Calculated properties

harmonic transition-state theory on optB88-vdW//rev-vdW-DF2 gives the decomposition of HCOOH* to HCOO* + H* over Rh(111) in the presence of coadsorbed cyclopentadienyl (Cp) at 1.9 nm⁻² (lateral cell area: 1.57 nm²) (remark: the same calculation in rev-vdW-DF2 missed its lab check on clean surfaces' barriers; an adsorbed state may be short-lived) a lg(k_fwd/s⁻¹) at 200 °C of 12.3, a lg(k_fwd/s⁻¹) at 300 °C of 12.4 and a lg(k_fwd/s⁻¹) at 400 °C of 12.5.
ωB97M-V//ωB97X-D3(BJ) predicts that gaseous AlI2 (name: aluminium diiodide) has an Al 3s weight in the excess-electron MO of the relaxed anion of 42 %, an I 5p weight in the excess-electron MO of the relaxed anion of 37 %, an Al 3p weight in the excess-electron MO of the relaxed anion of 17 % and an rms radius of the added electron's orbital at the anion equilibrium geometry of 2.4 Å.
transition-state theory on HSE06-D3(BJ)//r2SCAN+rVV10 gives the reaction N-H* + Hf(NEtMe)4 → N-Hf(NEtMe)3* + HNEtMe (first ligand exchange) on AlN(10-10) with full NH2 coverage of the surface Al sites and full H coverage of the surface N sites (one per site) (lateral cell area of 0.93 nm²) (remark: r2SCAN+rVV10 missed its lab check on barriers; crowded by its periodic images) a log10 k (s⁻¹) for barrier crossing from the adsorbed state, 100 °C of 3.5, a log10 k (s⁻¹) for barrier crossing from the adsorbed state, 200 °C of 5.5, a log10 k (s⁻¹) for barrier crossing from the adsorbed state, 300 °C of 6.8 and a log10 k (s⁻¹) for barrier crossing from the adsorbed state, 400 °C of 7.7.
HSE06 predicts that a Re substitutional on Ga in wurtzite GaN has an emission linewidth at 300 K for hole capture by the +1 charge state of 0.50 eV.
r2SCAN+rVV10//rev-vdW-DF2 predicts that the fragmentation of Ru(0001)-bound SiN(C(CH3)(NCH3))(CH3) into adsorbed atomic silicon and adsorbed N,N'-dimethylacetamidinate (Me-amd) (Me-amd: N,N'-dimethylacetamidinate) (remark: the same calculation in rev-vdW-DF2 missed its lab check) has an energy barrier for the surface reaction from the adsorbed initial state of 0.42 eV.
a collision-limit estimate on r2SCAN-D4//PBE0-D3(BJ) gives the gas-phase reaction AsCl → As + Cl (remark: not checked against measurements) an upper-limit estimate of log10(k_∞ / s⁻¹) at T = 200 °C of -20.7, an upper-limit estimate of log10(k_∞ / s⁻¹) at T = 300 °C of -14.5 and an upper-limit estimate of log10(k_∞ / s⁻¹) at T = 400 °C of -10.2.
RPBE//rev-vdW-DF2 predicts that CCHCHCHC on the Si/Ti-terminated C54 TiSi2(131) surface (a < b < c setting) (remark: the same calculation in rev-vdW-DF2 missed its lab check) has a ΔE_form (ref. CH4(g) and H2(g)) of 6.68 eV.
scalar-relativistic CCSD(T) predicts that an isolated pair of neutral F and La atoms (lowest electronic state found, relative to the separate atoms) (remark: not checked against measurements) has a pair interaction energy at an interatomic distance of 0.2 Å of 9019.9 eV, a pair interaction energy at an interatomic distance of 0.25 Å of 5541.8 eV, a pair interaction energy at an interatomic distance of 0.3 Å of 3667.4 eV, a pair interaction energy at an interatomic distance of 0.4 Å of 1805.0 eV, a pair interaction energy at an interatomic distance of 0.45 Å of 1298.5 eV and a pair interaction energy at an interatomic distance of 0.5 Å of 954.4 eV.